Computed values

## Ga6SbAs5 (space group Cm)
PBEsol results
E_form: -0.1 eV/atom